Computed values

monoclinic hafnium oxide (space group P2<sub>1</sub>/c, no. 14), interstitial Li, N↑ − N↓ equivalent to 0 μB at q = +1 and 1 μB at q = 0 by DD-r2SCAN (remark: one charge is never the lowest (negative U); such values missed their lab check) → energy released on relaxing charge state +1 from the equilibrium geometry of charge state 0 to its own 1.10 eV, S<sub>HR</sub> in charge state +1, from the geometry of charge state 0 28, effective vibrational energy ħΩ of the charge +1 state along the +1/0 configuration coordinate 33 meV, effective vibrational energy ħΩ of the charge 0 state along the +1/0 configuration coordinate 31 meV